DFT results

When Ga on In's site next to Mo on In's site in bixbyite In2O3 (space group Ia-3) (charge +1, spin 1, on the In site with 6 O at a mean 2.18 Å and the In site with 6 O at a mean 2.19 Å, about C1 symmetry, nucleus: In with 6 O at 2.13 to 2.26 Å, 3.38 Å from the atom with the most spin) is calculated with HSE06 hybrid DFT (remark: the isotropic part lacks core polarization), the principal ¹¹⁵In hyperfine coupling constant of smallest magnitude is 107 MHz, the ¹¹⁵In A-tensor principal component (middle in magnitude) is 107 MHz and the ¹¹⁵In HFC tensor principal value of greatest magnitude is 113 MHz.

When an N atom (bonded to 2 C and Si, and to Mo of the surface; one of 2 alike) of intact adsorbed SiH2(NEt2)2 on bare Mo(110) (coverage 0.65 per nm²) is calculated with PBEsol ΔSCF on r²SCAN+rVV10 geometries (remark: not checked against measurements; at best metastable, as a reacted form is lower), the core-level N 1s binding-energy shift (relative to N bonded to 2 C and Si in gaseous SiH2(NEt2)2, after adding the adsorbate-free surface's work function) is -0.04 eV.

We ran ωB97M-V/SMD//B3LYP-D4 on the first intermediate along the aqueous HF2⁻-mediated breaking of the Si-Si bond in Si(OH)3-Si(SiH3)3 (model cluster for silicon) (3 further explicit waters, etchant at 1 mol/L, associative path; at this point: adduct) and found that its Si-Si Wiberg bond order (bond to the leaving group) is 0.83, its intrinsic atomic orbital (IAO) charge on the Si center is 1.60 e, its partial charge on the leaving silicon from intrinsic atomic orbital analysis is -0.28 e and its Si–F Wiberg index for the newly created bond is 0.45.

When the band of the antisymmetric Si-O stretch of O bonded to C and Si (mixed with the O-C stretch of CH2 bonded to C and O; skeletal bend at Si bonded to four O; one mode per cell) at the reacting site after the step O-H* + Si(OEt)4 → O-Si(OEt)3* + EtOH on amorphous InGaZnO4 with 6.9 OH per nm² (1.2 nm² cell) is calculated with DFT (PBEsol) (remark: such values missed their lab check in r2SCAN+rVV10; one small patch, and a learned potential made the glass; the product may have lower forms), the harmonic frequency ω is 753 cm-1.

When one Kr atom in amorphous La2Si2O7 (at one cell's lowest site, centred 2.25 Å from the nearest atom of the undisturbed glass, closest contact Kr to O 2.88 Å, at rest) is calculated with r²SCAN+rVV10 (remark: a learned potential made the glass; bonds of the glass change), the net atomic charge on Kr (Bader) is 0.01 e, the largest shift in position of a host atom is 1.34 Å, the glass strain energy is 0.49 eV and the strain energy not recovered on removing the gas is 0.28 eV.

We ran rev-vdW-DF2 on the MoCl5* + SiH3* → MoCl4* + SiH3Cl* step on the (110) surface of Mo5Si3 with Si termination (remark: this method puts whole depositions too far uphill; a bond is so stretched that an adsorbate may be little more than its pieces) and found that its ΔE_rxn (species adsorbed separately) is -0.26 eV.

When C_i in m-zirconium oxide (total magnetization (μB): 1 for q = -1, 0 for q = -2, metastable minimum for q = -2) is calculated with r2SCAN meta-GGA (remark: one charge is never the lowest (negative U); this method missed its lab check), the (−1/−2) charge transition level above the VBM is 2.97 eV and the (−1/−2) charge transition level below the CBM is 1.18 eV.

When a free-standing (101) film of 8 cation layers cut from polar orthorhombic (Pca21) Hf0.5Zr0.5O2 (polar axis c, Hf and Zr in alternate planes, with 1 × (O replaced by 2 Cl) on each face per 37 Å² cell) is calculated with r²SCAN+rVV10 (remark: not checked against measurements; it may have no barrier to the lower form; only metastable; the k-mesh can miss a band edge), the ionisation energy of the positively polarised face is 6.57 eV, the ionisation energy I of the surface with negative bound charge is 8.36 eV, the electron affinity of the positive polar surface is 3.77 eV, the electron affinity of the negative polar surface is 5.56 eV and the calculated bandgap (counting any surface states) is 2.8 eV.

When an O atom (bonded to 3 In and 1 Ga; 3.03 Å from the defect) at an O vacancy holding two H (charge 0; as two H on metals; the missing O was bonded to 2 In and 2 Ga; nearest metals Ga at 2.0 Å, Ga at 2.0 Å, In at 2.6 Å, In at 2.6 Å and Ga at 3.5 Å) in amorphous In-Ga-O with In:Ga = 2:1 is calculated with r2SCAN meta-GGA (remark: such values missed their lab check; a learned potential made the glass), the nuclear quadrupole coupling constant C_Q of ¹⁷O is 1.96 MHz and the electric-field-gradient (EFG) asymmetry η is 0.77.

We ran r²SCAN+rVV10 on the reaction Al(CH3COO)* + F* + CH3COOH(g) → Al(CH3COO)2* + HF(g) at the added Al atom (originally bonded to 5 F) on α-AlF3 (01-12) surface with one additional AlF3 unit on it (1.92 nm² slab cell) (remark: not checked against measurements; a state may be metastable) and found that its energy of reaction for ligand uptake is -0.92 eV.

When one impact of a neutral 35 eV Ar atom on pristine (100)-oriented Si0.5Ge0.5 surface with p(2×2)-ordered asymmetric dimers (impact along the surface normal, aimed at 0.1 Å from the centre of the broadest gap between the top-lying atoms, b = 0.51 Å relative to Ge 2.9 Å below the top and b = 1.52 Å relative to Ge 4.3 Å below the top, slab at 0 K, depths from the host's highest atom, sign negative above it) is calculated with r²SCAN molecular dynamics (remark: one trajectory, not a mean), the slab kinetic energy at 33.8 fs is 6.15 eV, the slab kinetic energy at 35.4 fs is 9.30 eV, the slab kinetic energy at 64.6 fs is 16.10 eV, the slab kinetic energy at 102.1 fs is 11.47 eV, the slab kinetic energy at 123.3 fs is 6.50 eV and the slab kinetic energy at 154.6 fs is 5.94 eV.

We ran r²SCAN with HSE06 band edges on F_As in cubic gallium(III) arsenide (optimal growth conditions for doping, F at -3.88 eV and As at -0.9 eV on a chemical-potential scale where the pure elements are 0) (remark: not converged with the cell's size; not checked against measurements) and found that its formation energy (charge -2, Fermi level at VBM) is 5.41 eV.

We ran r2SCAN meta-GGA on the C interstitial near the SiO2/4H-SiC(1-100) interface (located 0.6 Å from interface 2 within a-SiO2, at q = +2 bonded to 1 C + 1 O, at q = -2 bonded to 1 C + 2 Si) (remark: one site in one model; the same calculation in HSE06 missed its lab check) and found that its spacing of the (q/q−1) and (q+1/q) charge transition levels, U_eff = ε(q/q−1) − ε(q+1/q), at q = +1 is 1.23 eV and its spacing of the (q/q−1) and (q+1/q) charge transition levels, U_eff = ε(q/q−1) − ε(q+1/q), at q = 0 is 1.23 eV.

When the Zn_Si substitutional defect at the (131) twin boundary in C54-type TiSi2 (one solute atom per 0.73 nm², substituted for Si lying 2.7 Å from the boundary plane, a and c taken as the shortest and longest axes) is calculated with r2SCAN meta-GGA (remark: not checked against measurements), the bulk-to-segregation-site energy difference for the solute, substitutional in bulk TiSi2 as reference (negative = exothermic segregation) is -0.29 eV.

When an H atom (neighbours In at 1.89 Å (which has 4 O), In at 2.07 Å (6 O); nearest O at 2.52 and 2.53 Å) at an O vacancy holding two H (charge 0; as two H on metals; the missing O was bonded to 2 In and 2 Zn; nearest metals Zn at 2.0 Å, In at 2.1 Å, Zn at 2.5 Å, In at 2.7 Å and In at 3.4 Å) in amorphous In-Zn-O with In:Zn = 1:1 is calculated with LAK on r²SCAN geometries (remark: such values missed their lab check, which had only other elements; a learned potential made the glass; the structure isn't a minimum in HSE06), the C_Q(²H) is 0.038 MHz and the electric-field-gradient (EFG) asymmetry η is 0.88.

We ran HSE06 ΔSCF on r²SCAN+rVV10 geometries on an N atom (in C4H13N2Si; bonded to 2 C and Si) of the adsorbed product of the step SiH(NMe2)3 → SiH(NMe2)2* + NMe2* on bare w-ZnO(10-10) (at a coverage of 0.75/nm²) (remark: its lab check passed, but had no case like this; the product may have lower forms) and found that its N 1s core ionization energy (relative to the vacuum level of the surface with no adsorbate, calibrated using one experimental peak) is 404.60 eV.

When V_Al in theta-aluminium oxide (4-fold O-coordinated Al site, mean distance 1.77 Å, total magnetic moment 2 μB for q = +1 and 3 μB for q = 0) is calculated with HSE06 hybrid DFT (remark: the spin is unsure; one vibration describes it poorly; such values missed their lab check), the Huang–Rhys factor S for relaxation in charge state +1 from the geometry of charge state 0 is 9.6, the effective harmonic phonon energy of the q = +1 potential energy curve in the +1/0 configuration coordinate diagram is 157 meV and the effective harmonic phonon energy of the q = 0 potential energy curve in the +1/0 configuration coordinate diagram is 48 meV.

When a C atom (in CO; bonded to O, and to 3 Co of the surface; one of 2 alike) of the adsorbed product of the step W(CO)5* → W(CO)4* + CO* (earlier: W(CO)6 dissociates at its bond to CO) on clean Co(0001) (at a coverage of 1.19/nm²) is calculated with r²SCAN on r²SCAN+rVV10 geometries (remark: the product may have lower forms), the initial-state Bader charge of C (no core hole) is 0.65 e, the Bader charge on C in the core-hole state, including the charge of the hole is -0.01 e, the ground-state spin moment on the carbon atom is -0.04 μ_B, the m_spin at the C site (core hole present) is -0.11 μ_B, the Bader electrons gained by the adsorbate upon core-hole creation (overestimates the charge transfer) is 1.13 and the spread of initial-state C 1s binding-energy shifts over like sites (maximum minus minimum) is 0.06 eV.

When the recoil ejection of Si(CH3)3 from the surface of α-cristobalite SiO2(101) with 2.4 trimethylsilyl ether groups/nm² and 2.4 OH/nm² (9.128 eV center-of-mass recoil of Si(CH3)3 along the outward normal, with its Si atom 2.25 Å below the highest atom and 1 Si-O bond to the substrate, cell area 1.63 nm², T = 0 K, one trajectory) is calculated with r²SCAN molecular dynamics, the Δr_max of the slab atoms as the ejected Si(CH3)3 comes clear is 0.88 Å.

When In_Zn in sphalerite zinc telluride (1E20 defects/cc, defect charge +1, free-carrier scattering off) is calculated with PBEsol (partly with r²SCAN force constants) + T-matrix and Boltzmann transport (remark: the same calculation in r2SCAN missed its lab check on dopants that give free carriers; the defect's scattering is probably a little low; the change in the bonds probably reaches beyond the atoms calculated), the lattice thermal conductivity κL at 300 K including only the force-constant perturbation of the defect is 20.1 W/m-K.

When a (0001) slab of carborundum (SiC) (space group P63mc) (wurtzite structure, slab thickness 20.2 Å, relaxed in a (1×1) cell, cut at an interplanar gap of 1.90 Å, one Si-terminated and one C-terminated surface) is calculated with r2SCAN meta-GGA (remark: may depend on the slab's thickness), the electron work function (on the side cut with Si outermost) is 5.3 eV and the electron work function (on the side cut with C outermost) is 4.8 eV.

We ran LAK ΔSCF on r²SCAN geometries on a Ga atom (with a share of the trapped electrons; neighbours O at 1.85, 1.89 and 1.91 Å; nearest metal Ga at 2.60 Å; 1.71 Å from the defect) at an O vacancy (charge 0; the missing O was bonded to 3 Ga; nearest metals Ga at 1.4 Å, Ga at 1.7 Å, Ga at 2.4 Å, Ga at 3.5 Å and In at 3.6 Å) in amorphous 1:4:1 indium-gallium-zinc oxide (remark: not checked against measurements; a learned potential made the glass) and found that its Ga 2p binding energy relative to the average for gallium in the defect-free film is -0.55 eV.

When the Mg_Ga-Fe_Ga complex in wurtzite gallium(III) nitride (space group P63mc) (charge 0, spin 2, about Cs symmetry, nucleus: Ga with 4 N at 1.94 to 1.99 Å, 3.18 Å from the atom with the most spin, mean of 2 alike) is calculated with PBEsol on HSE06 geometries (remark: the isotropic part lacks core polarization), the ⁶⁹Ga isotropic hyperfine coupling is 11.6 MHz and the dipolar hyperfine coupling T(⁶⁹Ga) (A∥ = A_iso + 2T) is 1.15 MHz.

When an O atom (bonded to 2 In and 1 Ga; 2.75 Å from the defect) at an O vacancy holding one H (charge +1; as H on metal; the missing O was bonded to 2 In and 1 Ga; nearest metals Ga at 1.7 Å, In at 2.2 Å, In at 2.3 Å, In at 3.6 Å and In at 3.7 Å) in amorphous In-Ga-O with In:Ga = 1:1 is calculated with HSE06 on r²SCAN geometries (remark: such values missed their lab check; a learned potential made the glass), the nuclear quadrupole coupling constant C_Q of ¹⁷O is 6.20 MHz.